Simulation summary

Within r2SCAN+rVV10, a surface Zr atom (bonded to 6 O, and to O and C of the adsorbate; 0.9 Å below the adsorbate-free surface's top heavy atom) beside intact adsorbed CO2 on bare (-111) surface of monoclinic ZrO2 (coverage = 0.75/nm2) is found to have a minimum Zr–O bond length of 2.08 Å, a distance from Zr to its farthest bonded O neighbor of 2.32 Å, a surface–adsorbate Zr–O bond length of 2.28 Å and a surface–adsorbate Zr–C bond length of 2.54 Å.